{"compound": "211 MAX phase AlNb2C", "method": "DFT (PBE)", "density of states within about 0.2 eV of the Fermi energy [states/eV per atom]": 0.407}
{"compound": "zinc-blende BeSe", "system": "at 5 GPa", "method": "DFT (PBEsol)", "bulk modulus B0 [GPa]": 99, "experimental value": "BeSe (zincblende, F-43m) at ambient pressure: bulk modulus = 92 GPa"}